First-principles data

With TASK, we obtain for La on the W site (La_W) in WAl5 (P6322) (doped with 25% lanthanum) a near-Fermi-level density of states (DOS, window half-width ≈ 0.4 eV) of 0.247 states/eV per atom.
With DFT (PBEsol), we obtain for Rh on the Co site (Rh_Co) in LaCoAl (Pbcm) (substitution level 1/8) a near-Fermi-level density of states (DOS, window half-width ≈ 0.4 eV) of 0.762 states/eV per atom.
With rVV10, we obtain for Ta4Ir5 (I4/mmm) a near-Fermi-level density of states (DOS, window half-width ≈ 0.4 eV) of 0.652 states/eV per atom.
Calculations on Ti8Mn2CoRh5 (I4/mmm) with DFT (PBEsol) yield a near-Fermi-level density of states (DOS, window half-width ≈ 0.4 eV) of 0.867 states/eV per atom, a spin polarization P close to the Fermi level of 3.35 %, a maximum local spin moment of 1.031 μ_B and a mixing enthalpy with respect to P4/mmm Ti4MnRh3 and P4/mmm Ti4MnCo3 of -2.439 meV atom⁻¹.
With DFT (PBEsol), we obtain for Ba3IrO7 (P4/mbm) a near-Fermi-level density of states (DOS, window half-width ≈ 0.4 eV) of 0.676 states/eV per atom, a spin polarization P close to the Fermi level of 19.81 %, a G_VRH of 31.29 GPa, an isotropic Young's modulus in the Voigt–Reuss–Hill (VRH) scheme of 83.54 GPa, an elastic constant C11 of 93.66 GPa and an elastic constant C12 of 77.30 GPa.
With DFT (PBEsol), we obtain for AgAu5Ge2 (Amm2) a near-Fermi-level density of states (DOS, window half-width ≈ 0.4 eV) of 0.321 states/eV per atom and a mixing enthalpy with respect to P63/mmc Ag3Ge and P63/mmc Au3Ge of -12.38 meV atom⁻¹.
Calculations on the neutral C vacancy (V_C) (site 1 of 2) in Zr8In2C3N3 (P-3m1) (48-atom supercell) with hybrid DFT (HSE06) yield a near-Fermi-level density of states (DOS, window half-width ≈ 0.4 eV) of 0.265 states/eV per atom.
Calculations on the neutral Mg vacancy (V_Mg) in CaMg2Au2 (P4/mmm) (30-atom supercell) with DFT (PBEsol) yield a near-Fermi-level density of states (DOS, window half-width ≈ 0.4 eV) of 0.450 states/eV per atom.